Simulation summary

crystal; symmetry; theory; remark; lowest q = 0 optical phonon frequency ν_opt (minus sign if imaginary) [cm-1]
BaCaMn4Sb4; Pm; PET-OMat-S (machine-learned potential); doubtful: it relaxed to a cell whose proportions differ from the given one's by over 8%; 54.53